DFT (LDA) gives Pca2₁ HfO2 with Ba on 6.25% and Mo on 6.25% of the cation sites (0 GPa, Hf28Ba2Mo2O64 quasirandom supercell, single configuration, single domain, 1-axis on the long axis, 3-axis on the polarization vector as defined from cubic fluorite) (remark: not checked against measurements) a stress-form piezoelectric constant (e33) of -1.97 C m⁻², a stress-form piezoelectric constant (e31) of -2.16 C m⁻², a stress-form piezoelectric constant (e32) of -1.41 C m⁻², a stress-form piezoelectric constant (e15) of -0.19 C m⁻² and a stress-form piezoelectric constant (e24) of 0.83 C m⁻².